Task: estimate the r2SCAN+U result for BeCr2O4 in Pnma.
Answer: calculated least direct gap 3.04 eV